First-principles data

Q: What does DFT-r2SCAN give for orthorhombic ZnAl₃GeN₅ in #17?
A: The D_calc is 4.46 g/cm³, the decomposition energy (negative if stable) is 26 meV/atom and the atomisation energy per atom is 5.09 eV atom⁻¹.

Q: What does DFT-r2SCAN give for Be2GeO4 in I-42d?
A: The D_calc is 4.24 g/cm³, the decomposition energy (negative if stable) is 64 meV/atom and the atomisation energy per atom is 5.69 eV atom⁻¹.
Experiment gives Be2GeO4 (R-3) a density of 3.868 g/cm³.

Task: estimate the r²SCAN+U result for monoclinic W₄SiO₁₂ in #15.
Answer: D_calc 5.36 g/cm³

Task: estimate the r²SCAN+rVV10 result for ScTe in Fm-3m.
Answer: D_calc 5.70 g/cm³, decomposition energy (negative if stable) 76 meV/atom, atomisation energy per atom 4.65 eV atom⁻¹ and N(EF) 0.73 per eV per atom
When ScTe (hexagonal, P63/mmc) is measured, the density is 5.65 g/cm³ (298 K).

Task: estimate the DFT-r2SCAN result for tetragonal MgNb₂Si₂ in #127.
Answer: D_calc 5.52 g/cm³, decomposition energy (negative if stable) 76 meV/atom, atomisation energy per atom 5.25 eV atom⁻¹ and N(EF) 0.59 per eV per atom

Task: estimate the DFT-r2SCAN result for orthorhombic Pd₅CuHg₃ in #65.
Answer: D_calc 13.58 g/cm³, decomposition energy (negative if stable) 20 meV/atom, atomisation energy per atom 3.04 eV atom⁻¹ and N(EF) 0.28 per eV per atom

Q: What does r²SCAN+rVV10 give for (NH4)3RbGe4Br12 in P1?
A: The D_calc is 3.45 g/cm³, the decomposition energy (negative if stable) is -5 meV/atom and the atomisation energy per atom is 3.09 eV atom⁻¹.

Task: estimate the DFT-r2SCAN result for monoclinic Rb₃Y₂ScSe₃S₃ in #12.
Answer: D_calc 4.02 g/cm³, decomposition energy (negative if stable) 16 meV/atom and atomisation energy per atom 4.61 eV atom⁻¹